{"compound": "indium vacancy with 3 incorporated hydrogen atoms near the interface of amorphous HfO2 on amorphous In3GaZn2O8", "system": "a-In3GaZn2O8 side of interface 1, d = 3.2 Å", "method": "HSE06", "remark": "one site in one model; not checked against measurements", "E_bind (>0 if bound) with respect to 3 separate H_i at 6.3 Å inside a-In3GaZn2O8, EF at the a-In3GaZn2O8 mid-gap [eV]": 1.31, "EB (bound if positive) relative to 3 separate interstitial H atoms at 6.3 Å in a-In3GaZn2O8, for EF = E_CBM(a-In3GaZn2O8) [eV]": 2.52}